compound & space group & theory & result \\
\hline
TiTaAu & P4/nmm & DFT (PBEsol) & lowest q = 0 optical phonon frequency ν$_{opt}$ (minus sign if imaginary) 74.79 cm-1; phonon-limited basal-plane resistivity at 300 K 22.32 micro-ohm cm; c-axis ρ$_e$-ph at 300 K 42.60 micro-ohm cm; EPC constant λ 0.517; conduction-electron mean free path at 300 K 4.034 nm \\
In$_6$AlAs$_6$Sb & R3m, no. 160 & MACE-MPA-0 (machine-learned potential) & lowest q = 0 optical phonon frequency ν$_{opt}$ (minus sign if imaginary) 22.45 cm-1 \\